Calculations on lithium copper titanium telluride (LiCu3TiTe4) (space group P-43m) (+1.5% biaxial strain in the (111) plane) with DFT-r2SCAN yield a min. optical phonon freq. at Γ (imag. as negative) of 60.20 cm^-1, an average high-frequency dielectric constant of 8.322 and an orientationally averaged refractive index in the long-wavelength limit of 2.885.

Calculations on L12 Pt3Zr (space group Pm-3m) (-1.5% biaxial strain in the (001) plane) with DFT-PBEsol yield a min. optical phonon freq. at Γ (imag. as negative) of 112.3 cm^-1.

With HSE12, we obtain for Nb3Mo2Co (space group P4/mmm) a min. optical phonon freq. at Γ (imag. as negative) of 76.20 cm^-1.

With DFT-r2SCAN, we obtain for Cu3AsS4 (space group P-43m) (remark: doubtful) a min. optical phonon freq. at Γ (imag. as negative) of 79.03 cm^-1.